We ran TASK on S-on-O substitution near the interface between an amorphous HfO2 overlayer and a WS2 monolayer (z = 6.0 Å into a-HfO2 (z = 0 at interface 1), bonding neighbors: 3 Hf) (remark: one site in one model; the same calculation in HSE06 missed its lab check) and found that its CTL (+2/0) referenced to the VBM of single-layer WS2 is 0.36 eV.